DFT results

Compound & Space group & Case & Functional & Remark & E_f [eV] \\
\hline
In3NPSb & Cm, No. 8 & neutral vacant indium site (Va(In)) (site 6 of 6), 36-atom host supercell, chemical potentials taken from the elemental phases & r2SCAN & - & 3.31 \\
Cs2LuAgCl6 & Fm-3m, No. 225 & neutral vacant cesium site (Va(Cs)), 40-atom host supercell, chemical potentials taken from the elemental phases & HSE06 & doubtful: it includes the strain energy of another functional's geometry & 5.73 \\
In2GaAlN4 & P-42m & neutral Ga vacancy, 32-atom cell, from the pure elements & TPSS & doubtful: it includes the strain energy of another functional's geometry & 7.05 \\
La2Ni4InGa3 & P-4m2, No. 115 & neutral lanthanum-on-gallium antisite (La(Ga)) (4-fold site), 30-atom host supercell, chemical potentials taken from the elemental phases & PBEsol & - & 1.04 \\
MgZrPd & P31m, No. 157 & neutral vacant magnesium site (Va(Mg)), 27-atom host supercell, chemical potentials taken from the elemental phases & PET-OMAD-S (machine-learned potential) & - & 0.25 \\
Ca2Pt7CuP3 & I-4m2 & neutral Pt vacancy (site 2 of 4), 26-atom cell, from the pure elements & PET-OMAD-S (machine-learned potential) & - & 1.84 \\
HfTi2N3 & P-1 & neutral H interstitial, 24-atom cell, from the pure elements & PBEsol & - & 1.90 \\
La8Sb5Te & I-4 & neutral La vacancy (site 1 of 2), 28-atom cell, from the pure elements & PET-OMAD-S (machine-learned potential) & - & 1.67 \\